Calculated properties

compound; case; functional; remark; result
vitreous Si2N2O; reaction Si-O + HBr → Si-Br + H-O of one molecule with one Si-O bond, lowest identified by screening such bonds; rev-vdW-DF2 on r²SCAN+rVV10 geometries; "barely checked against measurements; a learned potential made the glass; probably about 0.2 eV too low, to judge by coupled cluster on molecules; the attacked bond doesn't fully break"; transition-state energy (relative to the free gas and the empty glass) 0.56 eV
bare α-Al2O3(0001); reaction MoF6 → MoF5* + F* (dissociative adsorption), 1.37 nm² cell; r²SCAN+rVV10; "this method missed its lab check on barriers; a barrierless path may exist; a lower path may exist; the path was followed in a higher electronic state; the saddle covers only part of the step; the saddle may be that of another motion"; transition-state energy (relative to the separated reactants) -0.68 eV
bare Ru(0001); "reaction [C5H6O2]H* + Ru(dmpd)2 → [C5H6O2]Ru(dmpd)* + Hdmpd (Ru(dmpd)2 = bis(2,4-dimethylpentadienyl)ruthenium) at a full inhibitor layer of acetylacetone (enol) (bound by Hacac → C5H7O2* + ½ H2; 2.5 per nm²), less one molecule per cell,, 1.57 nm² cell"; optB88-vdW//r²SCAN+rVV10; "not checked against measurements; from a constrained structure, not a true saddle"; "transition-state energy (relative to the separated reactants) 0.45 eV; activation barrier (from the adsorbed state) 1.65 eV"
amorphous Si3N4, surface groups: 4.3 NH2/nm² + 4.3 NH/nm²; "reaction [C11H19O2]* + Mo(CO)6 → [C11H19O2]Mo(CO)5* + CO at a full inhibitor layer of 2,2,6,6-tetramethyl-3,5-heptanedione (enol) (bound by Hthd + NH2* → C11H19O2* + NH3; 1.7 per nm²), lateral cell area: 1.16 nm²"; HSE06-D3(BJ)//r²SCAN+rVV10; "not checked against measurements; its edge-sharing tetrahedra may be unusually reactive; one patch of a glass that a learned potential made; the slab has a lower form"; "transition-state energy (relative to the separated reactants) 1.61 eV; activation barrier (from the adsorbed state) 2.06 eV; reaction energy (from the separated reactants to the adsorbed products) 1.19 eV; reaction energy (from the separated reactants to the separated products) 1.21 eV"
dried amorphous SiO2 with 1.4 × 10¹⁴ free OH/cm² and strained, exposed surface Si; "reaction SiMe3(NMe2) → SiMe3* + NMe2* (opening one of the surface's Si-O bonds; SiMe3(NMe2) = (dimethylamino)trimethylsilane), lateral cell area: 1.45 nm²"; ωB97M-V//r²SCAN+rVV10 with a CCSD(T) cluster correction; "r2SCAN+rVV10 missed its lab check on barriers; a lower path may exist; an unconfirmed saddle; one patch of a glass that a learned potential made; the slab has a lower form"; transition-state energy (relative to the separated reactants) -0.98 eV
silicon-rich hydrogenated amorphous silicon nitride (SiN:H) with 13% H (modelled as Si52N56H16); reaction Si-N + H2O → Si-OH + H-N of one molecule with one Si-N bond, at one 1.75 Å bond picked for a low transition state, with the attacked Si bonded to 3 N and 1 Si, and the leaving N to 1 H and 2 Si at angles of 109° and 123° to the bond; r²SCAN on r²SCAN+rVV10 geometries; "barely checked against measurements; the glass is a bond-switching model; probably about 0.2 eV too low, to judge by coupled cluster on molecules; the attacked bond doesn't fully break"; "transition-state energy (relative to the free gas and the empty glass) 0.20 eV; activation barrier (from the molecule's lowest state beside the bond) 0.55 eV"
bare TiN(100); "reaction WF6 → WF5* + F* at a full inhibitor layer of acetylacetone (enol) (bound by Hacac → C5H7O2* + ½ H2; 3.4 per nm²), less one molecule per cell,, 1.78 nm² cell"; rev-vdW-DF2//r²SCAN+rVV10; "not checked against measurements; the top may be a constrained point on the way into the layer"; "transition-state energy (relative to the separated reactants) -0.56 eV; shift of the transition-state energy by the inhibitor (inhibited less uninhibited surface, each at its best site) 1.80 eV"
pristine amorphous HfO2; "reaction [C2H6N]* + MoO2Cl2 → Cl* + [C2H6N]MoO2Cl at a full inhibitor layer of (dimethylamino)trimethylsilane (bound by SiMe3(NMe2) → SiC3H9* + C2H6N*; 0.8 per nm²), lateral cell area: 1.19 nm²"; optB88-vdW//r²SCAN+rVV10; "not checked against measurements; from a constrained structure, not a true saddle; one patch of a glass that a learned potential made"; "transition-state energy (relative to the separated reactants) -0.22 eV; activation barrier (from the adsorbed state) 1.27 eV"